Calculated properties

According to r²SCAN+rVV10, harmonic, RuRhSb2 [Pmc21] (element: Sb) has a root-mean-square displacement of Sb along one axis at 298 K by r2SCAN with dispersion forces of 0.064 Å.